Calculated properties

formula  space group  case  method  remark  result
amorphous 1:1:2 indium-gallium-zinc oxide  -  O atom (bonded to 1 In, 1 Ga and 2 Zn at 1.84 to 2.19 Å), pristine structure from quench run 4  HSE06 on r²SCAN geometries  such values missed their lab check; a learned potential made the glass; the sign means little, as η is near 1  NQCC C_Q for ¹⁷O -4.24 MHz
zinc blende Al₀.₈₃Sc₀.₁₇N doped with 8.33% In on the cation sites  -  σ = 0, single SQS configuration, Al₃₆Sc₈In₄N₄₈  r²SCAN+rVV10  not checked against measurements  cell length a 4.497 angstrom
H–Pb pair (neutral atoms, isolated)  -  lowest state identified, spin-unrestricted SCF  scalar-relativistic r²SCAN  -  ⟨S²⟩(R = 0.7 Å) 3.75; ⟨S²⟩(R = 0.8 Å) 3.75; ⟨S²⟩(R = 0.9 Å) 0.75; ⟨S²⟩(R = 1 Å) 0.75; ⟨S²⟩(R = 1.1 Å) 0.75; ⟨S²⟩(R = 1.2 Å) 0.75
the aqueous conversion of [Mn(SO4)(H2O)5] (octahedral, sextet, ligand bound by 1 sulfuryl O) to [Mn(SO4)(H2O)4] (trigonal bipyramidal, sextet, ligand bound by 1 sulfuryl O)  -  balanced by liquid water; ligand, in any protonation state: sulfate  r²SCAN-D4/SMD//B3LYP-D4 with no outer waters  not checked against measurements  standard Gibbs free energy change at 25 °C 16.8 kJ mol⁻¹
4H-SiC  P63mc  Tc on Si's site, in its lowest form at each charge  HSE06  not checked against measurements  CTL (+1/0) referenced to the valence band edge, cell volume changed hydrostatically by -1.5% 1.636 eV; CTL (+1/0) referenced to the valence band edge, cell volume changed hydrostatically by +1.5% 1.595 eV; ε(+1/0) − E_VBM at -2% biaxial (001) strain 1.597 eV; ε(+1/0) − E_VBM at +2% biaxial (001) strain 1.470 eV; ε(+1/0) − E_VBM for the lowest-energy orientation under [100] uniaxial stress at -1% strain 1.545 eV; ε(+1/0) − E_VBM for the lowest-energy orientation under [100] uniaxial stress at +1% strain 1.560 eV
anatase titanium dioxide  I4₁/amd, No. 141  Ge(Ti), charge +1, spin 1/2, about Cs symmetry, nucleus: Ti with 6 O at 1.83 to 2.09 Å, 2.09 Å from the atom with the most spin  r²SCAN on HSE06 geometries  in a test radical the isotropic part was over 25% off the all-electron value  isotropic hyperfine parameter a for ⁴⁷Ti 4.17 MHz; axial component of the ⁴⁷Ti hyperfine tensor, (A∥ − a_iso)/2 -0.21 MHz
adsorbed CHCHO on W(110)  -  -  rev-vdW-DF2  -  total net Bader charge summed over the adsorbate atoms -1.51 e; ΔΦ upon adsorption (1 adsorbate per 1.14 nm²) -0.29 eV; maximum harmonic vibrational wavenumber of the adsorbate 3012 cm^-1
TiSi2-type titanium digermanide  -  a < b < c axis setting  RPBE  not checked against measurements  λep 0.306; electron–phonon transport coupling parameter λtr for current along a 0.308; transport electron-phonon coupling constant λtr along b 0.348; transport electron-phonon coupling strength λtr for current along c 0.295; logarithmic average phonon frequency ω_log 19.0 meV
(0001) face of ruthenium with 25% of its hcp hollows filled by oxygen in a 2×2 superstructure  -  surface Ru atom (bonded to O and 9 Ru, and to N of the adsorbate; 0.9 Å below the adsorbate-free surface's top heavy atom) beside intact adsorbed HfCp(NMe2)3, adsorbed at a surface density of 0.99 × 10¹⁴ per cm²  RPBE ΔSCF on r²SCAN+rVV10 geometries  its lab check passed, but had no case like this  Ru 3d5/2 core-level binding energy (CLBE, Fermi-level reference, aligned to one measured peak) 280.12 eV; Ru 3d5/2 binding energy shift relative to the substrate peak 0.13 eV
P42/nmc tetragonal HfO₂, Pb on 6.25% of cation sites, compensating O vacancies on 3.12% of O sites  -  σ = 0, single SQS configuration, Hf₃₀Pb₂O₆₂  r2SCAN  not checked against measurements; the tetragonal cell is distorted, and is tetragonal only on average  shortest pseudocubic lattice parameter 5.111 angstrom; middle pseudocubic lattice parameter 5.123 angstrom; longest cell edge in the pseudocubic setting 5.179 angstrom
gaseous Ni(allyl)⁺  -  singlet, cation of: (allyl)nickel  r²SCAN-D4//ωB97X-D3(BJ)  -  S–T gap E_triplet − E_singlet (without ZPVE) 0.74 eV
gaseous Mo(C4H6)(CO)4  -  name: (butadiene)tetracarbonylmolybdenum  ωB97M-V//ωB97X-D3(BJ)  -  energy change on structural relaxation of the cation after vertical ionization -0.32 eV; anion energy at the rearranged equilibrium geometry minus that at the neutral geometry -0.29 eV